Simulation summary

- B₄PdY (I4/mmm): DFT-r2SCAN DOS at the Fermi level 0.22 per eV per atom
- MgSnTm (I4/mmm): DFT-r2SCAN DOS at the Fermi level 0.30 per eV per atom
- Cu₄ScZn₈ (I4/mmm): DFT-r2SCAN DOS at the Fermi level 0.40 per eV per atom
- Rh₄SnZn₂Zr (P4/mmm): DFT-r2SCAN DOS at the Fermi level 0.19 per eV per atom
- Th2Ni17-type Co₁₇Lu₂: DFT-r2SCAN DOS at the Fermi level 0.86 per eV per atom
- CaNPt (P4₂/mmc): DFT-r2SCAN DOS at the Fermi level 0.29 per eV per atom
- Zr4AuC2S (P-6m2): DFT-r2SCAN DOS at the Fermi level 0.46 per eV per atom
- Mg2In8Ga (P4/mmm): DFT-r2SCAN DOS at the Fermi level 0.38 per eV per atom